With SOGGA11, we obtain for Nb₅WC₃ [P3m1, trigonal] a density of states within about 0.4 eV of the Fermi level of 0.450 states/eV per atom.
Calculations on a neutral Ga vacancy (site 2 of 3) in La₂PdNi₃Ga₄ [P4̄m2, tetragonal] (30-site supercell) with r2SCAN yield a density of states within about 0.4 eV of the Fermi level of 0.744 states/eV per atom.
With HSE06, we obtain for HfFe₅ [F4̄3m, cubic] a density of states within about 0.4 eV of the Fermi level of 0.259 states/eV per atom, a spin polarisation near the Fermi level of 4.23 % and a largest spin moment on one atom of 3.165 μB.
With HSE06, we obtain for WAlO₄ [Cmmm, orthorhombic] a density of states within about 0.4 eV of the Fermi level of 0.051 states/eV per atom.
With r2SCAN+D3(BJ)-ATM, we obtain for a neutral Sc-on-Y antisite (site 2 of 4) in Y4ScSe7 [Cm] (36-atom cell) a density of states within about 0.4 eV of the Fermi level of 0.231 states/eV per atom.
Calculations on Ag₈As [I4/mmm, tetragonal] with PBEsol yield a density of states within about 0.4 eV of the Fermi level of 0.296 states/eV per atom.
With LDA, we obtain for orthorhombic PtSi [Pnma] a density of states within about 0.4 eV of the Fermi level of 0.255 states/eV per atom.
With BEEF-vdW, we obtain for MoPd₄ [I4/m, tetragonal] a density of states within about 0.4 eV of the Fermi level of 0.806 states/eV per atom.
With r2SCAN+D3(BJ)-ATM, we obtain for CuIn2S2Se2 [C2] a density of states within about 0.4 eV of the Fermi level of 0.644 states/eV per atom.
Calculations on As at the Sn position in NiAs-type PtSn (1/24 substitution) with HSE06 yield a density of states within about 0.4 eV of the Fermi level of 0.268 states/eV per atom.
Calculations on Al at the Ga position (site 1 of 2) in Ti₈Ga₄CN₃ [P3̄m1, trigonal] (25% Al-doped) with LAK yield a density of states within about 0.4 eV of the Fermi level of 0.394 states/eV per atom.
With r2SCAN, we obtain for Ta₃Fe₇CoSn [R3m, rhombohedral] a density of states within about 0.4 eV of the Fermi level of 0.833 states/eV per atom, a spin polarisation near the Fermi level of 2.88 % and a largest spin moment on one atom of 2.343 μB.
With HSE06, we obtain for Mg substituting for In in LaNiIn [P31m] (1 in 9) a density of states within about 0.4 eV of the Fermi level of 0.558 states/eV per atom.
Calculations on a neutral Pd vacancy (site 1 of 4) in ZrPd9Sb2 [P4/mmm] (24-atom cell) with LDA yield a density of states within about 0.4 eV of the Fermi level of 0.498 states/eV per atom.
With r2SCAN, we obtain for Mg at the Ag position in Au₆AgSn₅ [Pm, monoclinic] (1/4 substitution) a density of states within about 0.4 eV of the Fermi level of 0.346 states/eV per atom.
With rev-vdW-DF2, we obtain for Ba₂MgAu [R3m, rhombohedral] a density of states within about 0.4 eV of the Fermi level of 0.981 states/eV per atom.
With PBEsol, we obtain for Ag at the Au position in Sc₄AuCu₂Ga [R3̄m, rhombohedral] (1/4 substitution) a density of states within about 0.4 eV of the Fermi level of 0.783 states/eV per atom.
Calculations on a neutral Sc vacancy in ScPd5Te [P4/mmm] (28-atom cell) with r2SCAN+rVV10 yield a density of states within about 0.4 eV of the Fermi level of 0.344 states/eV per atom.
Calculations on Pt substituting for Pd (4-fold site) in Y2Pd3AgAl4 [C222] (1 in 9) with r2SCAN-L yield a density of states within about 0.4 eV of the Fermi level of 0.603 states/eV per atom.
With r2SCAN, we obtain for Ir₂RhGa₄ [I4/mmm, tetragonal] a density of states within about 0.4 eV of the Fermi level of 0.399 states/eV per atom.
With HSE06, we obtain for Ta at the Zr position in Zr₂V₃Cr [R3̄m, rhombohedral] (1/8 substitution) a density of states within about 0.4 eV of the Fermi level of 0.774 states/eV per atom.
With optB86b-vdW, we obtain for La₆RhSb₂ [P31m, trigonal] a density of states within about 0.4 eV of the Fermi level of 1.178 states/eV per atom.
Calculations on a neutral Sr vacancy (next to 4 Ge, 4 Mg and 1 Si) in Sr2Mg2SiGe [P4mm] (24-atom cell) with r2SCAN+SOC yield a density of states within about 0.4 eV of the Fermi level of 0.346 states/eV per atom.
Calculations on Al substituting for Ge in SrAgCuGe2 [I-4m2] (10% Al) with OFR2 yield a density of states within about 0.4 eV of the Fermi level of 0.348 states/eV per atom.